Task: estimate the r2SCAN+D3(BJ) result for a sheet of tolbachite (CuCl2) (space group C2/m) (2 layers).
Answer: average nearest-neighbour interatomic distance 2.278 Å, thickness d from the bottommost to the topmost atom 8.476 Å and average layer spacing d_avg 5.748 Å

Task: estimate the r²SCAN result for a (001) thin film of NiP2 (nickel phosphide) (~14 Å thick).
Answer: E_vac − E_CBM 4.97 eV

Task: estimate the HSE06@PBE result for CdHgS2 (cadmium mercury sulfide) (space group P3m1).
Answer: calculated widest gap in the density of states around E_F 1.101 eV and calculated HOMO-LUMO energy gap ΔE_HL 1.101 eV

Q: What does LDA give for the (11-20) surface of YScAlN3 (space group P3m1) (8.0 Å film)?
A: The ionization potential is 3.47 eV.